Calculated properties

Task: estimate the r2SCAN meta-GGA result for the (100) surface of tetragonal Fe2As [P4/nmm] (5.5 Å film).
Answer: N(E) within ~0.2 eV of EF 0.534 states/eV per atom, spin polarisation of the electronic states near the Fermi level -27.30 % and highest spin magnetic moment among all atomic sites 2.865 Bohr magnetons

Q: What does PBE+rVV10L give for trigonal PtSTe [#156]?
A: The N(E) within ~0.2 eV of EF is 0.267 states/eV per atom and the Fermi-surface average of vF is 4.916 10⁵ m/s.